We ran PBEsol+DMFT on trigonal CrCdInF6 in P312, #149 (on the lattice of MoCdInF6) and found that its calculated band gap is 2.71 eV.
When tetragonal Ca2AgSn in P4/mmm, #123 is calculated with DFT (PBEsol), the elastic constant C33 is 68.57 GPa, the elastic constant C44 is 33.38 GPa, the Drude plasma energy (mean over directions) is 5.439 eV, the Drude plasma energy (in the basal plane) is 6.143 eV, the Drude plasma energy (along c) is 3.643 eV and the resistivity times mean free path, ρλ (mean over directions) is 14.57 10⁻¹⁶ Ω m².
We ran vdW-DF3-opt2 on tetragonal SrMg2La in P4/mmm, #123 (remark: doubtful) and found that its mean Fermi velocity is 2.708 10⁵ m/s.
When rhombohedral Zn5S3SeTe in R3m, #160 (+1.5% biaxial strain in the (10-10) plane) is calculated with DFT (LDA), the energy relative to the unstrained cell is 3.852 meV/atom and the mean in-plane stress, positive in tension is 1.907 GPa.
When cubic CsK2Sb (-3% biaxial strain in the (001) plane) is calculated with DFT (r2SCAN), the density is 3.535 g/cm³, the mean distance to the nearest neighbour is 3.706 Å, the shortest distance from K to its first shell of neighbours is 3.706 Å, the longest distance from K to its first shell of neighbours is 3.706 Å and the strain normal to the (001) plane is 2.792 %.
When trigonal Zr2PdPt3Al2 in P3m1, #156 (on the lattice of Zr2PdNi3Al2) is calculated with DFT (PBEsol), the resistivity from phonons at 300 K (in the basal plane) is 14.47 μΩ cm, the resistivity from phonons at 300 K (along c) is 21.57 μΩ cm, the electron-phonon coupling constant λ is 0.316 and the electrons' mean free path at 300 K is 7.899 nm.
We ran RPA@r2SCAN on KAgF2 in R-3m and found that its energy of formation is -1.93 eV per atom.
We ran PET-MAD-S 1.6 (machine-learned potential) on rhombohedral ordered Si0.375Ge0.625 in R3m, #160 and found that its mean lattice thermal conductivity at 300 K is 36.28 W/(m K), its lattice thermal conductivity across the c axis at 300 K is 43.25 W/(m K) and its mean lattice thermal conductivity at 300 K with a single isotope of each element is 40.14 W/(m K).